{"compound": "adsorbed CH3N(CH2)CH2 on Al/Rh-terminated RhAl(110)", "method": "optB88-vdW//rev-vdW-DF2", "remark": "the same calculation in rev-vdW-DF2 missed its lab check", "formation energy referenced to gas-phase CH4, NH3 and H2 [eV]": 2.52}
{"compound": "B2* on Si-terminated t-WSi2(112)", "method": "optB88-vdW//rev-vdW-DF2", "remark": "the same calculation in rev-vdW-DF2 missed its lab check", "formation energy relative to BH3(g) and H2(g) [eV]": -1.02}
{"compound": "atomic H adsorbed on Rh(111) precovered with 2.5 (Cp) per nm²", "system": "1.57 nm² cell", "method": "RPBE//rev-vdW-DF2", "remark": "the same calculation in rev-vdW-DF2 missed its lab check on clean surfaces", "E_f [reference species: H2(g)] [eV]": -0.27}
{"compound": "further O atom added to Ru(0001) with an existing O coverage of 7.9 atoms nm⁻²", "system": "1.02 nm² cell", "method": "r2SCAN+rVV10//rev-vdW-DF2", "remark": "the same calculation in rev-vdW-DF2 missed its lab check on clean surfaces", "formation energy relative to H2O(g) and H2(g) [eV]": 0.26, "change in adsorption energy relative to the clean surface (positive = weaker binding) [eV]": 0.98}